Formula & Symmetry & Theory & Remark & Energy of mixing from Rb2SeCl4Br2 and Rb2SeCl4I2 in the I4/mmm structure [meV/atom] \\
\hline
Rb2SeCl4IBr & I4mm & r2SCAN+D4 & doubtful: it includes the strain energy of another functional's geometry & 4.859 \\